- amorphous indium gallium zinc oxide with an atomic ratio of In:Ga:Zn = 3:2:1, O atom (of a hydroxyl; neighbours In at 2.10 Å (which has 5 O), Zn at 2.17 Å (5 O), In at 2.41 Å (4 O); H at 0.979 Å; 0.98 Å from the defect) at interstitial H (charge -1; as a hydroxyl; nearest metals Zn at 2.3 Å, In at 2.5 Å, Ga at 2.6 Å, In at 2.8 Å and In at 3.4 Å): r²SCAN (remark: not checked against measurements; a learned potential made the glass; it may ionize in a larger cell; metals trap two of the electrons, and in HSE06 such forms are almost never as stable as charge +1; without the cell's charged background, about 0.2 eV higher per unit of positive charge; with the core hole its sign may differ) initial-state chemical shift of the O 1s binding energy from its mean in the defect-free film 0.61 eV, O 1s BE shift (initial state only, same atom, defective minus pristine) 0.98 eV
- bare Mo(110), reaction GaMe3 → GaMe2* + Me* (GaMe3 = trimethylgallium) at a full inhibitor layer of (dimethylamino)trimethylsilane (bound by SiMe3(NMe2) → SiC5H14N* + ½ H2; 2.0 per nm²), 1.54 nm² cell, gas at 10 Pa: transition-state theory on optB88-vdW//r²SCAN+rVV10 (remark: not checked against measurements; from a constrained structure, not a true saddle; the inhibitors move aside, over an unknown barrier; the product can fall back, so it assumes a further step that takes 1 s; the top may be a constrained point on the way into the layer; with estimated vibrations) base-10 logarithm of the per-site net rate in s⁻¹ at 150 °C, assuming no competing reactions 3.6, base-10 logarithm of the per-site net rate in s⁻¹ at 250 °C, assuming no competing reactions 1.4, base-10 logarithm of the per-site net rate in s⁻¹ at 350 °C, assuming no competing reactions -1.1
- amorphous HfO2 with 6.7 OH per nm², reaction O-[C4H12NSi]* + Hf(OtBu)4 → O-Hf(OtBu)3* + [C4H12NSi]OtBu (Hf(OtBu)4 = tetrakis(tert-butoxo)hafnium) at a full inhibitor layer of bis(dimethylamino)dimethylsilane (bound by SiMe2(NMe2)2 + H* → SiC4H12N* + C2H7N; 1.7 per nm²), less one molecule per cell,, 1.19 nm² cell, gas at 10 Pa: transition-state theory on rev-vdW-DF2//r²SCAN+rVV10 (remark: not checked against measurements; crowded by its periodic images; from a constrained structure, not a true saddle; one patch of a glass that a learned potential made; with estimated vibrations) base-10 logarithm of the per-site net rate in s⁻¹ at 150 °C, assuming no competing reactions -10.6, base-10 logarithm of the per-site net rate in s⁻¹ at 250 °C, assuming no competing reactions -10.0, base-10 logarithm of the per-site net rate in s⁻¹ at 350 °C, assuming no competing reactions -9.6
- aqueous [ReO3Cl(OH)(H2O)]⁻, distorted octahedral, singlet: ωB97M-V/SMD//B3LYP-D4 with no outer waters IAO charge on Re 2.14 e, IAO-derived charge of ligand Cl -0.68 e, IAO fragment charge of the hydroxido ligand -0.50 e, mean IAO partial charge per oxo oxygen -0.69 e, IAO-derived charge of the aquo ligand 0.11 e, highest IAO charge on any H atom 0.426 e
- GaPtCa (space group Pnma), r2SCAN-optimized geometry with lattice parameters b < a < c: r²SCAN with spin–orbit coupling + Boltzmann transport with a constant relaxation time (remark: the same calculation in r2SCAN missed its lab check on Hall coefficients for a constant mean free path; the mean Hall coefficient's sign depends on the scattering that is assumed; so anisotropic that a polycrystal's value can lie far from the mean) weak-field ordinary Hall coefficient at 295 K with the magnetic field along the a axis 1.64 ×10⁻¹⁰ m³/C, ordinary Hall effect (OHE) coefficient in a weak b-axis magnetic field at 295 K (negative for electrons) -2.96 ×10⁻¹⁰ m³/C, 295 K low-field ordinary Hall coefficient (B along c, electrons negative, holes positive) 0.649 ×10⁻¹⁰ m³/C, ordinary Hall effect (OHE) coefficient averaged over orientations at 295 K (weak field, negative for electrons) -0.225 ×10⁻¹⁰ m³/C
- InGaZnO4 (amorphous, low density, 5.24 g/cm³), In atom (bonded to 5 O; 3.59 Å from the defect) at an O vacancy holding two H (charge 0; as two H on metals; the missing O was bonded to 2 In and 2 Zn; nearest metals Zn at 2.1 Å, In at 2.2 Å, Zn at 2.6 Å, In at 3.2 Å and Ga at 3.4 Å): r²SCAN (remark: not checked against measurements; a learned potential made the glass; includes a lasting rearrangement of the glass; with the core hole its sign may differ) initial-state chemical shift of the In 1s binding energy from its mean in the defect-free film -0.18 eV, In 1s BE shift (initial state only, same atom, defective minus pristine) -0.03 eV
- amorphous indium gallium zinc oxide with an atomic ratio of In:Ga:Zn = 3:1:2, In atom (bonded to 6 O; 3.49 Å from the defect) at interstitial H (charge +1; as a hydroxyl; nearest metals Zn at 2.5 Å, In at 2.5 Å, Zn at 2.7 Å, In at 2.8 Å and Ga at 3.5 Å): HSE06 on r²SCAN geometries (remark: such values missed their lab check, which had only other elements; a learned potential made the glass; includes a lasting rearrangement of the glass; the sign means little, as η is near 1) ¹¹⁵In quadrupolar coupling constant C_Q -213 MHz
- C (space group Fd-3m), vacancy of C next to interstitial H, charge -1, C3v symmetry, local vibrational mode: the highest of 2, mainly a stretch of C-H: r²SCAN 1D anharmonic fundamental frequency along this mode 2861 cm⁻¹, first-overtone band position including anharmonicity 5489 cm⁻¹, ν_anh(0→1) with D replacing H 2147 cm⁻¹, hydrogen-to-deuterium ratio of anharmonic vibrational wavenumbers 1.332, (ν_anh − ν_harm)/ν_harm -6.9 %
- amorphous In-Zn oxide (In:Zn = 1:5), Zn atom (neighbours O at 1.89, 1.95 and 2.01 Å; H at 1.71 Å; nearest metal Zn at 2.75 Å; 1.71 Å from the defect) at an O vacancy holding two H (charge 0; as two H on metals; the missing O was bonded to 1 In and 3 Zn; nearest metals Zn at 2.0 Å, Zn at 2.1 Å, In at 2.4 Å, Zn at 2.6 Å and Zn at 2.6 Å): LAK ΔSCF on r²SCAN geometries (remark: not checked against measurements; a learned potential made the glass) ΔBE(Zn 2p) relative to the Zn mean in the defect-free film 0.06 eV
- isolated Zn atom on defective free-standing ML GaS (one V_S, upper face): r²SCAN+rVV10 (remark: this method missed its lab check; may not be converged) relative energy of the permeation transition state (reference: isolated atom) 1.17 eV, energy change on moving one Zn atom from the bulk to the transition state for crossing the sheet 2.86 eV, ΔETS for passing through the sheet (ref. adatom on pristine sheet) 1.29 eV
- α-cristobalite SiO2(101) surface with 4.9 single silanol groups per nm², band of the O-H stretch of weakly hydrogen-bonded OH bonded to Si (the lower in wavenumber of 2 such; one mode per cell) at the reacting site after the step O-H* + HfBr4 → O-HfBr3* + HBr, cell covering 1.6 square nanometres: r²SCAN+rVV10 (remark: such values missed their lab check in r2SCAN+rVV10; the product may have lower forms; rough for a hydrogen-bonded group) ν_anh (Morse estimate) 3408 cm⁻¹
- CH2CHCHC(ads) → CHCHCHC(ads) + H(ads) on the W(110) surface: optB88-vdW//rev-vdW-DF2 (remark: not checked against measurements) surface reaction energy ΔE, each adsorbate in its own cell -0.76 eV
- [Co(C2H4NO2)(H2O)4]⁺(aq) + C2H4NO2⁻(aq) ⇌ [Co(C2H4NO2)2(H2O)2](aq) + 2 H2O, ligand, in any protonation state: glycinate: r²SCAN-D4/SMD//B3LYP-D4 with 12 explicit outer waters (remark: the same calculation in ωB97M-V/SMD missed its lab check; the method's mean absolute error on like measurements is 1.9 log units) log10 K_assoc at T = 25 °C 4.9
- non-crystalline In-Ga oxide of metal composition In:Ga = 3:1, O atom (bonded to 4 In; 2.78 Å from the defect) at interstitial H (charge -1; as H on metal; nearest metals In at 1.8 Å, In at 2.1 Å, In at 3.1 Å, In at 3.5 Å and In at 3.7 Å): LAK on r²SCAN geometries (remark: such values missed their lab check; a learned potential made the glass; usually not the lowest form at this charge) ¹⁷O quadrupolar coupling constant C_Q 1.83 MHz
- clean α-Al2O3(0001), surface Al atom (bonded to 3 O and H; 0.2 Å above the adsorbate-free surface's top heavy atom) beside reacted SiHMe3 (split into C2H7Si (on Al and O) and CH3 (on Al)), 0.73 nm⁻² coverage: PBEsol ΔSCF on r²SCAN+rVV10 geometries (remark: its lab check passed, but had no case like this; its calibration, in a metal, may not carry over; other products may be lower) Al 2p3/2 core ionization energy (relative to the vacuum level of the surface with no adsorbate, calibrated using one experimental peak) 78.59 eV
- gas-phase electron-impact dissociative ionization Mo(CO)2(N2) + e⁻ → N2⁺ + Mo(CO)2 + 2e⁻: PBE0-D3(BJ)//ωB97X-D3(BJ) (remark: not checked against measurements; a ground state's spin is unsure) thermodynamic threshold (T = 0 K) 17.11 eV
- F⁻ formation from gas-phase AlFBr2⁻ by neutral loss of AlBr2: ωB97M-V//ωB97X-D3(BJ) (remark: not checked against measurements) D(0 K) 4.48 eV
- β-Ga2O3 (space group C2/m), interstitial F: r²SCAN (remark: the spin is unsure; a lower state may be missing) no. of unpaired electrons for defect charge -1 0.0
- β-Si3N4(0001) with 6.0 NH2 and 6.0 NH per nm², band of the symmetric N-H stretch of weakly hydrogen-bonded NH2 bonded to Si (3 modes per cell) at the reacting site before the step N-H* + Hf(OMe)4 → N-Hf(OMe)3* + MeOH, 1.5 nm² cell: GGA-PBEsol (remark: such values missed their lab check in r2SCAN+rVV10) mean harmonic wavenumber weighted by IR intensity 3367 cm⁻¹
- interstitial B at the Σ7 (321)[-111] symmetric tilt grain boundary in CsCl-type NiAl, 1.09 solute atoms per nm²: r²SCAN + Landauer transport (remark: this method missed its lab check on pure metals' clean boundaries; may not be converged) excess specific resistance relative to the clean boundary 0.053 fΩ m², area-normalized resistance 0.793 fΩ m², mean electron reflection probability 45.3 %, Landauer G/A 0.5712 ×10¹⁵ S/m²
- ZnI2 (space group I41/acd): RPBE//rev-vdW-DF2 (remark: not checked against measurements) E_f (from solid Zn and I₂ gas) -0.64 eV atom⁻¹
- Σ77 (8-23)[11-2] symmetric tilt grain boundary in diamond-cubic Si: r²SCAN minimum Si-Si distance 2.28 angstrom
- Al(N(CH3)2)F on the Al-terminated Al3Ta(110) surface: RPBE//rev-vdW-DF2 (remark: the same calculation in rev-vdW-DF2 missed its lab check) E_form (ref. Al(s), CH4(g), NH3(g), HF(g), H2(g)) 0.01 eV
- scission of chemisorbed SiF into F and Si adatoms on Si-terminated NbSi2(10-12): rev-vdW-DF2 (remark: this method missed its lab check; the surface itself rearranges) activation energy from the adsorbed reactant 1.26 eV